Task: estimate the r2SCAN result for the neutral point defect Se_C in Hf₂CSe MAX phase (32-atom cell).
Answer: mean outward shift of the defect site's first shell of neighbours 0.231 Å and largest shift of a host atom 0.233 Å